When monoclinic Y4Rh4Si7 (No. 8) is calculated with DFT-r2SCAN, the density ρ is 5.92 g/cm³, the cohesive energy Ec is 5.75 eV atom⁻¹ and the DOS(EF) is 0.362 per eV per atom.

When orthorhombic RaLu2O4 (No. 63) is calculated with DFT-r2SCAN, the density ρ is 9.79 g/cm³, the ΔE vs. competing phases is 87 meV/atom and the cohesive energy Ec is 6.51 eV atom⁻¹.

When TlNiSb2O8 (Immm) is calculated with DFT-r2SCAN, the density ρ is 7.31 g/cm³ and the cohesive energy Ec is 4.10 eV atom⁻¹.

We ran DFT-PBE on triclinic LaTaSiO6 (No. 1) (no spin) and found that its density ρ is 6.07 g/cm³ and its cohesive energy Ec is 7.03 eV atom⁻¹.

When tetragonal Tl2AuInSe4 (No. 140) is calculated with r2SCAN+rVV10, the density ρ is 7.86 g/cm³, the ΔE vs. competing phases is 26 meV/atom and the cohesive energy Ec is 3.18 eV atom⁻¹.

We ran optB86b-vdW on triclinic Cs3TlPoS (No. 2) and found that its density ρ is 5.44 g/cm³.

We ran DFT-r2SCAN on tetragonal Th9Ni2As9 (No. 139) and found that its density ρ is 9.56 g/cm³, its ΔE vs. competing phases is 84 meV/atom, its cohesive energy Ec is 5.81 eV atom⁻¹ and its DOS(EF) is 0.63 per eV per atom.

We ran DFT-r2SCAN on rhombohedral CsLuS2 (No. 166) and found that its density ρ is 5.55 g/cm³, its ΔE vs. competing phases is -65 meV/atom and its cohesive energy Ec is 4.81 eV atom⁻¹.

When YNiSi (P4/nmm) is calculated with DFT-r2SCAN, the density ρ is 5.50 g/cm³, the ΔE vs. competing phases is 33 meV/atom, the cohesive energy Ec is 5.29 eV atom⁻¹ and the DOS(EF) is 0.90 per eV per atom.

When cubic MgFeCo2 (No. 225) is calculated with DFT-PBE, the density ρ is 6.69 g/cm³, the ΔE vs. competing phases is 112 meV/atom, the cohesive energy Ec is 4.04 eV atom⁻¹ and the DOS(EF) is 0.82 per eV per atom.

We ran DFT-r2SCAN on YCoGa4 (Cmcm) and found that its density ρ is 7.06 g/cm³, its ΔE vs. competing phases is 18 meV/atom, its cohesive energy Ec is 3.85 eV atom⁻¹ and its DOS(EF) is 0.32 per eV per atom.

When rhombohedral Sc2CF2 (No. 166) is calculated with r2SCAN+rVV10, the density ρ is 3.68 g/cm³ and the cohesive energy Ec is 6.30 eV atom⁻¹.